First-principles data

[LDA] InAl2Sb3 (space group Imm2, No. 44): bulk modulus = 53 GPa
[mTASK] 4H-SnS2 (space group P63mc), -1% uniaxial strain along [11-20]: optical transition energy (median) = 7.324 eV